Calculated properties

With PBEsol on rescaled r2SCAN geometries, we obtain for an added boron atom in amorphous WSi2 (in one cell, at the most stable site, with nearby atoms Si 1.97, Si 2.04, Si 2.10, W 2.24, W 2.25, W 2.32 Å away, without zero-point energy) (remark: not checked against measurements; a site's energy may be too low, if the glass itself settled; a learned potential made the glass) a solution energy at the most stable site (per atom, from α-rhombohedral B) of -0.09 eV.
Calculations on an added oxygen atom in amorphous TiB2 (in one cell, at the most stable site, with nearby atoms B 1.47, Ti 1.96, Ti 1.97, Ti 2.04 Å away, without zero-point energy) with DFT-r2SCAN (remark: not checked against measurements; a learned potential made the glass) yield a solution energy at the most stable site (per atom, from triplet O2 gas) of -3.62 eV.
With DFT-r2SCAN, we obtain for an added oxygen atom in amorphous Ni55W45 (in one cell, at the most stable site, with nearby atoms W 2.07, W 2.07, Ni 2.09, W 2.09, W 2.23 Å away, without zero-point energy) (remark: not checked against measurements; the glass itself settled at a site, which makes this unsure; a most stable site has a host atom moved to another place, and a lower one may have been missed; a learned potential made the glass) a solution energy at the most stable site (per atom, from triplet O2 gas) of -2.17 eV.
Calculations on an added fluorine atom in amorphous Ta50C25N25 (in one cell, at the most stable site, with nearby atoms Ta 2.24, Ta 2.25, Ta 2.27, Ta 2.52, N 2.57 Å away, without zero-point energy) with PBEsol on rescaled r2SCAN geometries (remark: not checked against measurements; the glass itself settled at a site, which makes this unsure; a most stable site has a host atom moved to another place, and a lower one may have been missed; a learned potential made the glass) yield a solution energy at the most stable site (per atom, from F2 gas) of -3.54 eV.
Calculations on an added hydrogen atom in amorphous Ru72B28 (not ZPE-corrected, lowest-energy site of one cell, surrounding Ru atoms at 1.81, 1.88, 1.93 and 2.16 Å) with PBEsol on rescaled r2SCAN geometries (remark: the same calculation in r2SCAN missed its lab check on diffusion barriers; a learned potential made the glass) yield a solution energy at the most stable site (per atom, from H2 gas) of -0.21 eV.
With RPBE on rescaled r2SCAN geometries, we obtain for an added bromine atom in amorphous WN (in one cell, at the most stable site, with nearby atoms W 2.62, W 2.65, N 2.77, N 2.97, W 2.99, W 3.03, W 3.06, W 3.10, W 3.26, W 3.27 Å away, without zero-point energy) (remark: not checked against measurements; the glass itself settled at a site, which makes this unsure; a most stable site has a host atom moved to another place, and a lower one may have been missed; a learned potential made the glass) a solution energy at the most stable site (per atom, from Br2 gas) of 0.19 eV.
With PBEsol on rescaled r2SCAN geometries, we obtain for an added oxygen atom in amorphous W39Si23N38 (one simulation cell, preferred (lowest-energy) site, with Si at 1.69 Å, Si at 1.70 Å and W at 2.31 Å, ZPE neglected) (remark: not checked against measurements; a most stable site has a host atom moved to another place, and a lower one may have been missed; a learned potential made the glass) a solution energy at the most stable site (per atom, from triplet O2 gas) of -3.50 eV.
With RPBE on rescaled r2SCAN geometries, we obtain for an added fluorine atom in amorphous TaC (not ZPE-corrected, lowest-energy site of one cell, surrounding Ta atoms at 2.12, 2.15 and 2.63 Å) (remark: not checked against measurements; the glass itself settled at a site, which makes this unsure; a most stable site has a host atom moved to another place, and a lower one may have been missed; a learned potential made the glass) a solution energy at the most stable site (per atom, from F2 gas) of -3.83 eV.
Calculations on an extra Cl atom in amorphous Ta50N32O18 (in one cell, at the most stable site, with nearby atoms Ta 2.56, Ta 2.58, O 2.78, O 2.90, O 2.91, Ta 3.13 Å away, without zero-point energy) with PBEsol on rescaled r2SCAN geometries (remark: not checked against measurements; a most stable site has a host atom moved to another place, and a lower one may have been missed; a learned potential made the glass) yield a solution energy at the most stable site (per atom, from Cl2 gas) of -1.75 eV.
With PBEsol on rescaled r2SCAN geometries, we obtain for an extra B atom in amorphous TiN (in one cell, at the most stable site, with nearby atoms N 1.49, Ti 2.14, Ti 2.23, Ti 2.33, Ti 2.38, Ti 2.56, Ti 2.73 Å away, without zero-point energy) (remark: not checked against measurements; the glass itself settled at a site, which makes this unsure; a most stable site has a host atom moved to another place, and a lower one may have been missed; a learned potential made the glass) a solution energy at the most stable site (per atom, from α-rhombohedral B) of -0.12 eV.
Calculations on an extra Br atom in amorphous Ta36Si14N50 (in one cell, at the most stable site, with nearby atoms Ta 2.74, N 2.83, Si 2.86, Ta 2.88, N 2.94, Ta 2.95, N 3.00, Ta 3.06, Ta 3.14, Ta 3.46 Å away, without zero-point energy) with PBEsol on rescaled r2SCAN geometries (remark: not checked against measurements; a most stable site has a host atom moved to another place, and a lower one may have been missed; a learned potential made the glass) yield a solution energy at the most stable site (per atom, from Br2 gas) of -0.52 eV.
With PBEsol on rescaled r2SCAN geometries, we obtain for an extra He atom in amorphous Ti37Al27C36 (mean over cells, without zero-point energy) (remark: not checked against measurements; a site's energy may be too low, if the glass itself settled; a cell of the glass isn't fully settled; a most stable site has a host atom moved to another place, and a lower one may have been missed; a learned potential made the glass) a solution energy at the most stable site (per atom, from He gas) of 1.37 eV.
Calculations on an added hydrogen atom in amorphous TaC (avg. over cells, w/o ZPE) with PBEsol on rescaled r2SCAN geometries (remark: not checked against measurements; the glass itself settled at a site, which makes this unsure; a learned potential made the glass) yield a solution energy at the most stable site (per atom, from H2 gas) of -0.52 eV.
With PBEsol on rescaled r2SCAN geometries, we obtain for an added boron atom in amorphous Ta4N5 (in one cell, at the most stable site, with nearby atoms N 1.45, N 1.49, N 1.50, Ta 2.61, Ta 2.71, Ta 2.97, Ta 2.99 Å away, without zero-point energy) (remark: not checked against measurements; a most stable site has a host atom moved to another place, and a lower one may have been missed; a learned potential made the glass) a solution energy at the most stable site (per atom, from α-rhombohedral B) of -0.85 eV.
With RPBE on rescaled r2SCAN geometries, we obtain for an added oxygen atom in amorphous Ti47N33O20 (not ZPE-corrected, lowest-energy site of one cell, surrounding Ti atoms at 1.94, 1.99 and 2.12 Å) (remark: not checked against measurements; the glass itself settled at a site, which makes this unsure; a cell of the glass isn't fully settled; a most stable site has a host atom moved to another place, and a lower one may have been missed; a learned potential made the glass) a solution energy at the most stable site (per atom, from triplet O2 gas) of -3.84 eV.
Calculations on an added carbon atom in amorphous Ta36Si14N50 (in one cell, at the most stable site, with nearby atoms Si 1.91, Ta 2.08, Ta 2.15, Ta 2.28 Å away, without zero-point energy) with RPBE on rescaled r2SCAN geometries (remark: not checked against measurements; a cell of the glass isn't fully settled; a most stable site has a host atom moved to another place, and a lower one may have been missed; a learned potential made the glass) yield a solution energy at the most stable site (per atom, from diamond) of 0.25 eV.
Calculations on an added fluorine atom in amorphous Ru50Ta50 (not ZPE-corrected, lowest-energy site of one cell, surrounding Ta atoms at 2.09, 2.14 and 2.19 Å) with RPBE on rescaled r2SCAN geometries (remark: not checked against measurements; a learned potential made the glass) yield a solution energy at the most stable site (per atom, from F2 gas) of -1.45 eV.
With RPBE on rescaled r2SCAN geometries, we obtain for an added fluorine atom in amorphous Al60Ti40 (avg. over cells, w/o ZPE) (remark: not checked against measurements; a learned potential made the glass) a solution energy at the most stable site (per atom, from F2 gas) of -3.06 eV.
Calculations on an added carbon atom in amorphous MoN (avg. over cells, w/o ZPE) with DFT-r2SCAN (remark: not checked against measurements; a most stable site has a host atom moved to another place, and a lower one may have been missed; a learned potential made the glass) yield a solution energy at the most stable site (per atom, from diamond) of 0.14 eV.
With DFT-r2SCAN, we obtain for an extra Ar atom in amorphous TiSi (in one cell, at the most stable site, with nearby atoms Ti 2.50, Ti 2.67, Si 3.13 Å away, without zero-point energy) (remark: not checked against measurements; a site's energy may be too low, if the glass itself settled; a most stable site has a host atom moved to another place, and a lower one may have been missed; a learned potential made the glass) a solution energy at the most stable site (per atom, from Ar gas) of 4.22 eV.
With PBEsol on rescaled r2SCAN geometries, we obtain for an added fluorine atom in amorphous Ti42C17N41 (not ZPE-corrected, lowest-energy site of one cell, surrounding Ti atoms at 2.01, 2.07 and 2.26 Å) (remark: not checked against measurements; the glass itself settled at a site, which makes this unsure; a most stable site has a host atom moved to another place, and a lower one may have been missed; a learned potential made the glass) a solution energy at the most stable site (per atom, from F2 gas) of -4.21 eV.
Calculations on an added oxygen atom in amorphous Ta4N5 (not ZPE-corrected, lowest-energy site of one cell, surrounding Ta atoms at 1.95, 2.15 and 2.36 Å) with RPBE on rescaled r2SCAN geometries (remark: not checked against measurements; a most stable site has a host atom moved to another place, and a lower one may have been missed; a learned potential made the glass) yield a solution energy at the most stable site (per atom, from triplet O2 gas) of -3.75 eV.
Calculations on an extra C atom in amorphous W2N (mean over cells, without zero-point energy) with DFT-r2SCAN (remark: not checked against measurements; the glass itself settled at a site, which makes this unsure; a most stable site has a host atom moved to another place, and a lower one may have been missed; a learned potential made the glass) yield a solution energy at the most stable site (per atom, from diamond) of -0.96 eV.
Calculations on an extra S atom in amorphous Ti42Si8N50 (in one cell, at the most stable site, with nearby atoms Ti 2.35, Ti 2.40, Ti 2.46, Ti 2.48, Si 2.61 Å away, without zero-point energy) with PBEsol on rescaled r2SCAN geometries (remark: not checked against measurements; the glass itself settled at a site, which makes this unsure; a most stable site has a host atom moved to another place, and a lower one may have been missed; a learned potential made the glass) yield a solution energy at the most stable site (per atom, from triplet S2 gas) of -2.88 eV.